crystal & space group & functional & smallest principal plasma frequency [eV] & maximum directional plasma frequency ωp,max [eV] & ωp (E ∥ a) [eV] & b-axis plasma energy ħω_p [eV] & plasma frequency for light polarized along c [eV] & Fermi velocity (RMS average) [10⁵ m/s] \\
\hline
Ca2Pt6Ge & C2/m & r2SCAN & 2.64 & 4.05 & 4.03 & 3.59 & 2.66 & 4.97 \\
HfTa5C6 & C2/m & r2SCAN & 6.37 & 6.92 & 6.61 & 6.92 & 6.51 & 8.34 \\